| crystal | system | functional | remark | O 1s XPS binding energy shift (initial-state approximation) referenced to the mean of all O sites in the defect-free film [eV] | initial-state ΔBE(O 1s) vs. the same atom without the defect [eV] |
|---|---|---|---|---|---|
| amorphous-phase InGaZnO4 | O atom (bonded to 1 In, 1 Ga and 2 Zn; to 2 In, 1 Ga and 1 Zn without the defect; 3.93 Å from the defect) at an O vacancy holding one H (charge +1; as H on metal; the missing O was bonded to 3 In; nearest metals In at 2.0 Å, In at 2.1 Å, In at 2.3 Å, Zn at 3.1 Å and In at 3.1 Å) | r2SCAN | not checked against measurements; a learned potential made the glass; without the cell's charged background, about 0.2 eV higher per unit of positive charge; with the core hole its sign may differ | 0.05 | 0.01 |